Simulation summary

At the r2SCAN+rVV10 level, a wurtzite-structured Al0.67Sc0.33N(0001) thin film with ruthenium (0001) top and bottom electrodes shorted together (8 cation planes thick, ordered alloy with zigzag chains of the rarer cation, hcp Ru strained to fit the film, abrupt single-domain model, with 1 N added for each outermost cation at its top interface, polarized away from the top interface, planes counted from the interface that the polarization points away from) (remark: not checked against measurements) shows an out-of-plane polar cation-anion offset in cation plane 7 of 0.46 Å and an out-of-plane polar cation-anion offset in cation plane 8 of 0.51 Å. According to r2SCAN+rVV10, (0001)-oriented wurtzite Al0.67Sc0.33N between short-circuited tantalum-terminated TaN(111) electrodes (8 cation planes thick, ordered alloy with zigzag chains of the rarer cation, rock-salt TaN strained to fit the film, abrupt single-domain model, polarized from bottom to top, with one N vacancy in the outermost layer at the bottom interface, one per 55 Å², neutral cell, planes counted from the interface that the polarization points away from) (remark: not checked against measurements; the electrode is strained by up to 5.4%; an electrode reconstructed) has an out-of-plane polar cation-anion offset in cation plane 7 of 0.49 Å and an out-of-plane polar cation-anion offset in cation plane 8 of 0.46 Å.